[r2SCAN+rVV10] cluster of 6 Pd atoms on the clean Ti termination of TiN(111), lowest form found, unreacted with the surface (remark: this method missed its lab check; a larger cell may hold a lower, longer shape; the slab's magnetism may be an artefact): binding energy per atom relative to free atoms (positive = bound) = 5.25 eV, binding energy relative to separate adsorbed clusters of 4 and 2 atoms (positive if bound) = 0.71 eV, binding energy relative to separate adsorbed clusters of 3 and 3 atoms (positive if bound) = 0.69 eV